First-principles data

formula & symmetry & system & method & remark & calculated band gap without the fault [eV] \\
\hline
SiC & F-43m & intrinsic stacking fault on (111), repeated every 50 Å & TASK on r2SCAN geometries & not checked against measurements & 1.994 \\
aluminum arsenide AlAs & F-43m, cubic & hexagonal stacking inclusion, four layers thick, on (111), both boundaries taken together, periodic images 53 Å apart & HSE06 on r2SCAN geometries & not checked against measurements & 2.088 \\
indium nitride InN & P63mc, hexagonal & IDB* inversion domain boundary on (10-10), εzz = +3% (z ∥ plane normal), enthalpy at the corresponding fixed σzz, repeat distance 32 Å & HSE06 on r2SCAN geometries & not checked against measurements & 0.519 \\
zinc sulfide ZnS & F-43m, cubic & CTB on (111), ortho-twin, ε∥ = −2% (biaxial), boundary spacing 34 Å & HSE06 on r2SCAN geometries & not checked against measurements & 3.410 \\